Computed values

With PBEsol, we obtain for PtPS in P2_13 a density of states within about 0.4 eV of the Fermi energy of 0.492 states/eV per atom.

Calculations on Sb_{Ru} in B2 RuAl (on 1 of 16 sublattice sites) with LDA yield a density of states within about 0.4 eV of the Fermi energy of 0.590 states/eV per atom.

With HSE06, we obtain for neutral Nb_{W} in Nb5WC3 in P3m1 (36 atoms/cell) a density of states within about 0.4 eV of the Fermi energy of 0.295 states/eV per atom.

Calculations on Mn_{Ti} (11-fold site) in Ti6GeSi2 in P31m (on 1 of 18 sublattice sites) with r²SCAN yield a density of states within about 0.4 eV of the Fermi energy of 0.644 states/eV per atom, a spin polarization around the Fermi energy of 10.14 %, a total spin magnetic moment of the cell of 1.843 μ_B and a max. atomic spin moment ms of 3.606 μ_B.